Simulation summary

Formula, Symmetry, System, Method, Remark, ΔE_sub [eV]
SrMgGe, Pnma, "P replacing Ge, substitution level 1/8", LAK, doubtful: it includes the strain energy of another functional's geometry, -0.64
beta-molybdenum digermanide, I4/mmm, "Sn replacing Ge, substitution level 1/18", DFT-LDA, doubtful: it includes the strain energy of another functional's geometry, 0.83
stannite Cu2HgSnTe4, -, "Pd replacing Sn, substitution level 1/4", r²SCAN+rVV10, -, 0.75
TiMo3S7Se, Pm, "Cl replacing S (site 6 of 7), substitution level 1/28", DFT-LDA, doubtful: it includes the strain energy of another functional's geometry, -1.00
Ca2ZnNAs, P4/mmm, "Sn replacing As, substitution level 1/6", r²SCAN+SOC, -, 1.65
MgCd3Hg2Te6, P3m1, "In replacing Cd (site 1 of 3), substitution level 1/9", hybrid DFT (HSE06), doubtful, 1.16
FeCoPtNi5, P4/mmm, "Zn substituting for Pt, 1 in 4", DFT (r2SCAN), -, -0.01
scheelite-type strontium molybdate, I4_1/a, "Gd replacing Sr, substitution level 1/4", SCAN+rVV10, doubtful: it includes the strain energy of another functional's geometry, 0.16